Compound, System, Functional, Remark, Result
a shorted capacitor of wurtzite ZnO (0001) between N-ended VN(111) electrodes, "8 cation planes thick, rock-salt VN strained to fit the film, abrupt single-domain model, planes counted from the interface that the polarization points away from", r2SCAN+rVV10, not checked against measurements; an electrode reconstructed, LDOS at EF (cation plane 7) 0.0038 per eV per cation; LDOS at EF (cation plane 8) 0.021 per eV per cation
a shorted capacitor of tetragonal (P4mm) PbZr0.5Ti0.5O3 (001) between Pt(001) electrodes, "16 cation planes thick, ending in (Zr,Ti)O2 below and PbO above, ordered alloy, fcc Pt strained to fit the film, abrupt single-domain model, polarized away from the top interface, planes counted from the interface that the polarization points away from", r2SCAN+rVV10, not checked against measurements, LDOS at EF (cation plane 7) 2e-05 per eV per cation; LDOS at EF (cation plane 8) 3.4e-06 per eV per cation; LDOS at EF (cation plane 9) 2.5e-06 per eV per cation; LDOS at EF (cation plane 10) 1.1e-05 per eV per cation; LDOS at EF (cation plane 11) 1.6e-05 per eV per cation; LDOS at EF (cation plane 12) 0.00020 per eV per cation
metal-ferroelectric-metal stack of (001)-oriented Pca2_1 Hf₀.₅Zr₀.₅O₂ and Si-terminated MoSi₂(001) at zero bias, "8 cation planes thick, ordered alloy, tetragonal MoSi2 strained to fit the film, abrupt single-domain model, polarization counted from cubic fluorite, polarized from bottom to top, with one O moved from the film's outermost layer into the electrode at the top interface, one per 53 Å², neutral cell, planes counted from the interface that the polarization points away from", r2SCAN+rVV10, not checked against measurements, LDOS at EF (cation plane 7) 0.0057 per eV per cation
(001)-oriented polar orthorhombic Hf₀.₅Zr₀.₅O₂ (space group Pca2_1) between short-circuited titanium-terminated TiN(111) electrodes, "8 cation planes thick, ordered alloy, rock-salt TiN strained to fit the film, abrupt single-domain model, polarization counted from cubic fluorite, with Nb in place of the metal of the electrode's first plane at its top interface, polarized away from the top interface, planes counted from the interface that the polarization points away from", r2SCAN+rVV10, not checked against measurements; the film became distorted at an interface, LDOS at EF (cation plane 7) 0.067 per eV per cation; LDOS at EF (cation plane 8) 0.34 per eV per cation